First-principles data

CoTiI6 [C2/m] | r2SCAN+U+rVV10 | dNN(Ti–I): 2.75 Å | dNN(Co–I): 2.78 Å
Br₆Tl₂Zr [R3̄, #148] | r2SCAN+rVV10 | dNN(Zr–Br): 2.63 Å | dNN(Tl–Br): 3.33 Å
CeCsSe₃Sn [P2₁/m, #11] | r2SCAN+rVV10 | dNN(Sn–Se): 2.63 Å | dNN(Ce–Se): 2.93 Å | dNN(Cs–Se): 3.60 Å
MgSn₃Y [Pbcm, #57] | r2SCAN meta-GGA | Sn–Sn nearest-neighbor distance: 3.00 Å | dNN(Mg–Sn): 3.02 Å | dNN(Y–Sn): 3.13 Å
BiMgInBr6 [P-31c] | r2SCAN+rVV10 | dNN(Mg–Br): 2.68 Å | dNN(Bi–Br): 2.87 Å | dNN(In–Br): 3.23 Å
CrI₆RbV [P312, #149] | r2SCAN+U+rVV10 | dNN(Cr–I): 2.76 Å | dNN(V–I): 2.84 Å | dNN(Rb–I): 3.58 Å
Cu₃Ni₂Pd₄ [C2/m, #12] | r2SCAN meta-GGA | dNN(Ni–Pd): 2.53 Å | dNN(Pd–Cu): 2.56 Å | dNN(Ni–Cu): 2.57 Å
Ge₂MnTi₆ [P6̄2m, #189] | r2SCAN meta-GGA | dNN(Ti–Mn): 2.43 Å | dNN(Ti–Ge): 2.68 Å
MgSiO3 [Pna21] | r2SCAN meta-GGA | dNN(Si–O): 1.59 Å | dNN(Mg–O): 1.98 Å
CsI₆ScSn [P312, #149] | r2SCAN+rVV10 | dNN(Sc–I): 2.89 Å | dNN(Sn–I): 3.14 Å | dNN(Cs–I): 3.76 Å
Ti5TaNb6 [Cmmm] | r2SCAN meta-GGA | dNN(Ta–Nb): 2.83 Å | dNN(Ti–Nb): 2.83 Å
LaNi₃Sn₂ [P6̄2m, #189] | r2SCAN meta-GGA | dNN(Ni–Sn): 2.50 Å | dNN(La–Ni): 3.09 Å